First-principles data

Compound, Space group, System, Theory, Result
In₂GaAlAs₄, P-4m2, -, LDA, lowest optical phonon at the zone centre (negative if imaginary) 49.55 cm⁻¹
CrAl4, Im-3m, -, LDA, lowest optical phonon at the zone centre (negative if imaginary) -90.74 cm⁻¹
Be₂SSe, P-4m2, at 3 GPa, PBEsol, lowest optical phonon at the zone centre (negative if imaginary) 178.6 cm⁻¹
Ba₂Mg₂As₂O, P6₃/mmc, -, PBEsol, lowest optical phonon at the zone centre (negative if imaginary) 44.39 cm⁻¹; mean lattice thermal conductivity at 300 K 3.464 W/(m K); lattice thermal conductivity across the c axis at 300 K 3.794 W/(m K); lattice thermal conductivity along the c axis at 300 K 2.804 W/(m K); mean lattice thermal conductivity at 300 K with a single isotope of each element 3.495 W/(m K)